Computed values

Task: estimate the MS0 result for Rb2TiBr4I2 (space group C2/m) (remark: doubtful).
Answer: hole eff. mass (directional harmonic avg.) 1.585 m_0

Task: estimate the DFT (PBEsol) result for Ca4HfPtO8 (space group P2/m) (remark: doubtful).
Answer: hole eff. mass (directional harmonic avg.) 3.447 m_0

Task: estimate the AM05 result for Sn$_{2}$SiSe$_{2}$S$_{2}$ (space group Cm) (remark: doubtful: the cells may differ in a second way, such as a distortion that only some of them made, so their differences needn't come from the stated change).
Answer: hole eff. mass (directional harmonic avg.) 0.525 m_0

Task: estimate the GAM result for ScAgSnS3 (space group Cmcm).
Answer: hole eff. mass (directional harmonic avg.) 0.719 m_0

Task: estimate the rev-vdW-DF2 result for a 2D form of AlIn$_{2}$Se$_{3}$ (space group P1) (2-layer slab) (remark: doubtful).
Answer: hole eff. mass (directional harmonic avg.) 2.601 m_0

Task: estimate the r2SCAN meta-GGA result for Sc$_{6}$AlN$_{7}$ (space group C2/m).
Answer: hole eff. mass (directional harmonic avg.) 0.376 m_0

Q: What does r2SCAN+SOC give for CdZn$_{2}$Te$_{3}$ (space group Cmc2$_{1}$)?
A: The hole eff. mass (directional harmonic avg.) is 0.221 m_0.

Q: What does DFT-LDA give for K$_{2}$PbSeTe (space group P2$_{1}$/m)?
A: The hole eff. mass (directional harmonic avg.) is 0.647 m_0.

Q: What does TM give for NbOBr2 (space group P-1) (remark: doubtful)?
A: The hole eff. mass (directional harmonic avg.) is 7.143 m_0.

Task: estimate the DFT-LDA result for a 2D form of SnGeS$_{2}$Se$_{2}$ (space group Cm) (2-layer slab).
Answer: hole eff. mass (directional harmonic avg.) 0.433 m_0

Task: estimate the DFT (PBEsol) result for BaCaAl$_{4}$O$_{8}$ (space group Pm).
Answer: hole eff. mass (directional harmonic avg.) 2.486 m_0, optical transition energy (median) 11.04 eV and enthalpy of mixing ΔH$_{mix}$ from the P21/m end members CaAl$_{2}$O$_{4}$ and BaAl$_{2}$O$_{4}$ 34.08 meV/atom

Task: estimate the DFT-LDA result for Ge$_{4}$SeTe$_{2}$S (space group Cm) (remark: doubtful: the gap is so narrow that the bands may be inverted).
Answer: hole eff. mass (directional harmonic avg.) 0.143 m_0

Task: estimate the DFT (PBEsol) result for AuCNS (space group C2/c).
Answer: hole eff. mass (directional harmonic avg.) 0.931 m_0

Task: estimate the DFT (PBEsol) result for strontium zinc oxide (space group P3$_{1}$21).
Answer: hole eff. mass (directional harmonic avg.) 2.770 m_0, modulus of rigidity (Hill average) 30.51 GPa, polycrystalline Young's modulus (Hill) 83.13 GPa, single-crystal elastic constant C11 148.5 GPa, single-crystal elastic constant C12 94.53 GPa and single-crystal elastic constant C13 73.89 GPa

Task: estimate the DFT (PBEsol) result for zinc-blende beryllium polonide.
Answer: hole eff. mass (directional harmonic avg.) 0.180 m_0, modulus of rigidity (Hill average) 32.92 GPa, polycrystalline Young's modulus (Hill) 81.41 GPa, single-crystal elastic constant C11 82.98 GPa and single-crystal elastic constant C12 35.77 GPa

Task: estimate the vdW-DF-cx result for WMo$_{2}$Se$_{3}$Te$_{3}$ (space group Cm).
Answer: hole eff. mass (directional harmonic avg.) 1.198 m_0